Calculated properties

According to HSE06, PbGeTe4 in #97 (+1% biaxial strain parallel to (001)) has a D(E) averaged from about 0.2 eV below to about 0.2 eV above EF of 0.078 states/eV per atom, a strain energy of 1.735 meV/atom and a ⟨σ∥⟩ (tension positive) of 0.901 GPa.

According to r2SCAN, ZrRu2Zn in P4/mmm has a D(E) averaged from about 0.2 eV below to about 0.2 eV above EF of 1.054 states/eV per atom and a Fermi-surface average of vF of 3.168 10⁵ m/s.

According to PET-MAD-S 1.6 (machine-learned potential), GaPt2Ti in #194 has an incompressibility of 179 GPa.

According to r²SCAN+D3(BJ)-ATM, AgAlCl3Br in P1 has an effective mass of electrons of 0.46 m0.